Simulation summary

Cs2RbP2 in C2/c by r2SCAN+rVV10 -> number of 5p electrons per cesium atom in filled states 5.9, mean energy of the filled cesium 5p states measured from the Fermi level -10.14 eV, number of 4p electrons per rubidium atom in filled states 6.0, mean energy of the filled rubidium 4p states measured from the Fermi level -13.19 eV, number of 3p electrons per phosphorus atom in filled states 4.2, mean energy of the filled phosphorus 3p states measured from the Fermi level -2.27 eV
Sr$_2$Pb in Pnma by r²SCAN -> number of 6s electrons per lead atom in filled states 1.8, occupied Pb 6s band centre relative to the VBM -7.97 eV, number of 6p electrons per lead atom in filled states 4.4, occupied Pb 6p band centre relative to the VBM -1.06 eV
Ni$_2$Co(PO$_4$)$_2$ in P2$_1$ by r2SCAN+U -> number of 2p electrons per oxygen atom in filled states 5.1, occupied O 2p band centre relative to the VBM -3.84 eV
Ni$_2$Rh in P2$_1$/m by r²SCAN -> number of 3d electrons per nickel atom in filled states 8.7, mean energy of the filled nickel 3d states measured from the Fermi level -2.28 eV, number of 4d electrons per rhodium atom in filled states 8.3, mean energy of the filled rhodium 4d states measured from the Fermi level -3.10 eV
RbTlIn$_2$Br$_4$ in P2/m by r2SCAN+rVV10 -> number of 4p electrons per rubidium atom in filled states 6.0, occupied Rb 4p band centre relative to the VBM -10.52 eV, number of 6s electrons per thallium atom in filled states 1.9, occupied Tl 6s band centre relative to the VBM -4.48 eV, number of 6p electrons per thallium atom in filled states 0.8, number of 5s electrons per indium atom in filled states 1.9
HgZn$_2$Br$_6$ in C2/c by r2SCAN+rVV10 -> number of 5d electrons per mercury atom in filled states 10, occupied Hg 5d band centre relative to the VBM -5.54 eV, number of 3d electrons per zinc atom in filled states 10, occupied Zn 3d band centre relative to the VBM -5.55 eV, number of 4p electrons per bromine atom in filled states 5.6, occupied Br 4p band centre relative to the VBM -1.55 eV
Ti4Al2CO in P-3m1 by r²SCAN -> number of 2p electrons per oxygen atom in filled states 4.9, mean energy of the filled oxygen 2p states measured from the Fermi level -7.65 eV
Co2(AsO4)(OH) in Pnnm by r2SCAN+U -> number of 4p electrons per arsenic atom in filled states 1.2, occupied As 4p band centre relative to the VBM -6.02 eV, number of 2p electrons per oxygen atom in filled states 5.1, occupied O 2p band centre relative to the VBM -3.92 eV
ScZr5P6 in C2/m by r²SCAN -> number of 3d electrons per scandium atom in filled states 1.9, mean energy of the filled scandium 3d states measured from the Fermi level -3.38 eV, number of 4d electrons per zirconium atom in filled states 3.1, number of 3p electrons per phosphorus atom in filled states 3.9, mean energy of the filled phosphorus 3p states measured from the Fermi level -4.03 eV
YPd$_3$Au$_2$ in Cmmm by r²SCAN -> number of 4d electrons per yttrium atom in filled states 2.0, mean energy of the filled yttrium 4d states measured from the Fermi level -3.31 eV, number of 4d electrons per palladium atom in filled states 9.4, mean energy of the filled palladium 4d states measured from the Fermi level -2.66 eV, number of 5d electrons per gold atom in filled states 9.7, mean energy of the filled gold 5d states measured from the Fermi level -4.48 eV
Sr$_2$Au$_3$In$_4$Sn in P$\bar{4}$m2 by r²SCAN -> number of 5d electrons per gold atom in filled states 9.7, mean energy of the filled gold 5d states measured from the Fermi level -4.79 eV, number of 5s electrons per indium atom in filled states 1.3, mean energy of the filled indium 5s states measured from the Fermi level -5.62 eV, number of 5p electrons per indium atom in filled states 2.4, mean energy of the filled indium 5p states measured from the Fermi level -2.85 eV
InAlVF6 in P312 by r2SCAN+U -> number of 3d electrons per vanadium atom in filled states 3.4, occupied V 3d band centre relative to the VBM -0.70 eV, number of 2p electrons per fluorine atom in filled states 5.7, occupied F 2p band centre relative to the VBM -6.37 eV